Simulation summary

| Formula | System | Method | Remark | Mean H-O ICOHP for added H bonded to 1 O [eV] | ⟨ICOBI⟩(H–O), added H, CN_O = 1 |
|---|---|---|---|---|---|
| a rearranged form of bare monoclinic ZrO2(001), after adsorbing 8.4 HBr per nm² | 1.07 nm² cell | r2SCAN+rVV10 | a rebuilt layer, which a real surface needn't reach; from a provisional projection | -8.93 | 0.72 |
| hydroxylated α-Al2O3(1-102), with 4.1 terminal OH and 4.1 bridging OH per nm², after adsorbing 3.3 HF per nm² | 1.22 nm² slab cell | r2SCAN+rVV10 | from a provisional projection; the starting surface has a lower form | -9.01 | 0.72 |
| rearranged OH-terminated amorphous Ta₂O₅ after adsorption of 0.8 HCl/nm² | 1.27 nm² slab cell | r2SCAN+rVV10 | from a provisional projection; one patch of a glass that a learned potential made; the starting surface has a lower form | -9.39 | 0.77 |
| fluorinated (111) facet of bixbyite-structured Y₂O₃ carrying 3.1 bridging fluorine atoms per square nanometer, after taking up 0.5 HF per square nanometer | 1.94 nm² slab cell | r2SCAN+rVV10 | from a provisional projection | -9.37 | 0.82 |